crystal & space group & functional & remark & mixing energy relative to K$_2$TaNbO$_6$ and Na$_2$TaNbO$_6$ in the P4/mmm structure [meV/atom] \\
\hline
KNaTaNbO6 & Pmmm & LDA (VWN) & doubtful: it includes the strain energy of another functional's geometry & 0.679 \\